Computed values

Formula, Symmetry, Case, Theory, Result
orthorhombic GaNb3N, Cmcm, (001) in-plane biaxial strain of -1.6%, GGA-PBEsol, "density of states within about 0.2 eV of the Fermi level 0.508 states/eV per atom; energy relative to the unstrained cell 9.235 meV/atom; mean in-plane stress, positive in tension -6.684 GPa"
tetragonal TiAlAgSe4, I-4, -, SevenNet-l3i5+D3(BJ) (machine-learned potential), formation energy -0.67 eV per atom
monoclinic C3H3IN2O3, P21/m, -, rVV10, bulk modulus 14 GPa
rhombohedral CdNiLa2O6, R3, "R3 ordering, 71% unlike pairs", GGA-PBEsol, energy relative to the R-3 order with 57% unlike pairs 144.8 meV/atom
tetragonal BiIn2Sb, P-4m2, -, GGA-PBEsol, volume 36.3 Å³ per atom
monoclinic Co4Ge, C2/c, NSP calculation, r²SCAN, lattice constant a 4.758 Å; lattice constant b 10.99 Å; lattice constant c 4.626 Å; density 9.523 g/cm³; mean distance to the nearest neighbour 2.316 Å
Ga8Te5Se3, Pm, Pm order with 36% unlike pairs, HSE06+D3, calculated smallest direct gap 1.208 eV
trigonal Nb2Hf3Se9Te, P3m1, constrained to the Hf3V2Se9Te lattice, rVV10, density of states within about 0.4 eV of the Fermi level 0.359 states/eV per atom
tetragonal AlCoIrNb, P42/mmc, -, PBEsol+SOC, "density of states within about 0.2 eV of the Fermi level 0.574 states/eV per atom; largest spin moment on one atom 1.356 μB; largest orbital moment on one atom, in size 0.012 μB"
orthorhombic Ti2YGe4, Immm, -, HSE, formation energy -0.52 eV per atom
tetragonal Ag4PtSc5, P4/mmm, -, PET-OMat-S (machine-learned potential), formation energy -0.48 eV per atom
tetragonal ditantalum silicide, I4/mcm, uniaxial [110] strain of +0.8%, vdW-DF3-opt1, volume 16.0 Å³ per atom